DFT results

According to r2SCAN, LuHfTiRu3 in P3m1 has a density of 11.86 g/cm³, an energy above competing phases of 53 meV/atom, a cohesive energy of 6.40 eV/atom and a states at Fermi level of 0.26 per eV per atom.
At the r2SCAN level, Nb3O7 in C2/m shows a density of 4.65 g/cm³, an energy above competing phases of 2 meV/atom, a cohesive energy of 6.78 eV/atom and a states at Fermi level of 0.21 per eV per atom.
At the r2SCAN level, AlPaS4 in I41/amd shows a density of 4.49 g/cm³, an energy above competing phases of 49 meV/atom and a cohesive energy of 5.13 eV/atom.
At the r2SCAN level, Fe2Pt in C2/m shows a density of 12.69 g/cm³, an energy above competing phases of 38 meV/atom, a cohesive energy of 5.21 eV/atom and a states at Fermi level of 0.52 per eV per atom.
According to r2SCAN, Os3As4S2 in P21/c has a density of 10.16 g/cm³, an energy above competing phases of 137 meV/atom, a cohesive energy of 4.89 eV/atom and a states at Fermi level of 0.23 per eV per atom.
At the r2SCAN+rVV10 level, Sn2RuTe2 in P21 shows a density of 7.51 g/cm³, an energy above competing phases of 91 meV/atom and a cohesive energy of 3.94 eV/atom.
According to r2SCAN, Ti5Re3OsPd in Pm has a density of 12.13 g/cm³, an energy above competing phases of 0 meV/atom, a cohesive energy of 6.42 eV/atom and a states at Fermi level of 0.36 per eV per atom.
At the r2SCAN level, La6Ac2O10NF in P2/m shows a density of 7.18 g/cm³, an energy above competing phases of 41 meV/atom and a cohesive energy of 6.72 eV/atom.